Simulation summary

Task: estimate the r²SCAN+rVV10 shifted to the HSE06 gap result for Ag2ScAlSe4 (Pmn21).
Answer: refractive index at 589 nm (along a) 2.59, refractive index at 589 nm (along b) 2.66 and refractive index at 589 nm (along c) 2.71

Task: estimate the r2SCAN result for CsPuTaO6 (Imma).
Answer: sizes of spin moments (with spin-orbit coupling, Pu) 1.79 μB

Task: estimate the r²SCAN+rVV10 result for C17H14CuN3S (P-1).
Answer: bulk over shear modulus 2.15, longitudinal sound speed 3.78 km/s, transverse sound speed 2.03 km/s, mean sound speed 2.26 km/s, Debye temperature 316 K and minimum lattice thermal conductivity 0.96 W/(m K)

Task: estimate the r2SCAN result for La6PtAg5 (Cmmm).
Answer: nearest neighbours (La–Pt) 3.15 Å and nearest neighbours (La–Ag) 3.19 Å

Task: estimate the r2SCAN result for Ti3Rh2Cu (P4/mmm).
Answer: electrons per atom (filled shells, Ti 3d) 2.8, band centre from the Fermi level (filled shells, Ti 3d) -2.42 eV, electrons per atom (filled shells, Rh 4d) 8.3, band centre from the Fermi level (filled shells, Rh 4d) -3.65 eV, electrons per atom (filled shells, Cu 3d) 9.6 and band centre from the Fermi level (filled shells, Cu 3d) -3.56 eV

Task: estimate the HSE06 result for Ra2CaCu2HgO6 (P4/mmm).
Answer: calculated least direct gap 2.49 eV and calculated band gap with spin-orbit coupling 1.63 eV

Task: estimate the r2SCAN result for LaYAu3 (Cmcm).
Answer: volume 24.3 Å³ per atom

Q: What does r²SCAN+rVV10 give for Cu2ZrTe3 (C2/m)?
A: The shear modulus is 25.7 GPa, the Young's modulus is 65.5 GPa, the Poisson ratio is 0.28, the density is 6.70 g/cm³, the hydrostatic bulk modulus is 47.5 GPa and the universal anisotropy index is 0.36.

Q: What does r2SCAN give for BaAg2Pa2O7 (Immm)?
A: The volume is 16.7 Å³ per atom.

Task: estimate the r²SCAN+U result for Na2BaNp2O7 (I4/mmm).
Answer: energy above hull 50 meV/atom and density 6.81 g/cm³

Q: What does r2SCAN give for CsSrRhO3 (C2/m)?
A: The field gradient Vzz (Cs) is -12.8 ×10²¹ V/m², the field gradient's asymmetry (Cs) is 0.38, the quadrupole coupling size (Cs) is 1.06 MHz, the highest NQR line (Cs) is 0.224 MHz, the field gradient Vzz (Sr) is 2.74 ×10²¹ V/m² and the field gradient's asymmetry (Sr) is 0.53.

Task: estimate the r²SCAN+rVV10 result for Ag4IBr2Cl (I-42m).
Answer: energy above hull 67 meV/atom, cohesive energy 2.69 eV/atom, density 5.25 g/cm³ and formation energy with spin-orbit coupling -0.378 eV/atom